| formula | space group | functional | remark | result |
|---|---|---|---|---|
| Sc2ZrSn | #123 | DFT-r2SCAN | - | mean Bader effective charge Q_B of Sc 1.10 e; mean Bader effective charge Q_B of Zr -0.08 e; mean Bader effective charge Q_B of Sn -2.13 e |
| Sc5Rh4Sn | #123 | DFT-r2SCAN | - | mean Bader effective charge Q_B of Sc 1.54 e; mean Bader effective charge Q_B of Rh -1.65 e; mean Bader effective charge Q_B of Sn -1.08 e |
| CaY2Ir2 | #127 | DFT-r2SCAN | - | Y–Ir nearest-neighbor distance 2.94 Å; Ca–Ir nearest-neighbor distance 3.03 Å |
| Li6TlIrO6 | #166 | DFT-r2SCAN | - | electron DOS effective mass 8.8 m_e; effective density of states at the conduction band edge at room temperature 6.6e+20 per cm³; splitting between the lowest CB and the next like-spin CB 0.00 eV; m_h 7.9 m_e; hole DOS effective mass 9.4 m_e; valence-band effective DOS at room temperature 7.2e+20 per cm³ |
| C12H13F3N2O4 | #4 | r²SCAN+rVV10 | - | calculated E_gap 4.58 eV |
| SrLaRh2In4 | #38 | DFT-r2SCAN | metallic, and in good metals electrons carry most of the heat | bulk/shear modulus ratio 2.50; speed of sound (longitudinal) 3.70 km/s; transverse sound velocity 1.89 km/s; average acoustic velocity 2.11 km/s; Debye characteristic temperature 220 K; minimum lattice thermal conductivity κ_min 0.51 W/(m K) |
| Ag2AlAsS4 | #1 | r²SCAN shifted to the HSE06 gap | - | n(589 nm) nearly ⊥ bc 2.68; n(589 nm) at 36° from c 2.82; refractive index at 589 nm for light polarized at 53° to b 2.87 |
| YNiRhSn | F-43m | DFT-r2SCAN | - | imaginary dielectric function ε_2 (interband only) at 3 eV 7.7; imaginary dielectric function ε_2 (interband only) at 5 eV 12 |